Calculated properties

According to PBEsol ΔSCF on r2SCAN+rVV10 geometries, a surface Hf atom (bonded to 6 O, and to O of the adsorbate; 3.1 Å below the adsorbate-free surface's top heavy atom) beside the adsorbed product of the step O-H* + AlMe2(OiPr) → O-AlMe(OiPr)* + CH4 on amorphous HfO2 bearing 6.7 OH groups per square nanometer (coverage 0.84 per nm²) (remark: its lab check passed, but had no case like this; one small patch, and a learned potential made the glass; the product may have lower forms; less sure for a transition metal in a compound) has an EB(Hf 4f7/2) − EB(substrate Hf 4f7/2) of 0.51 eV.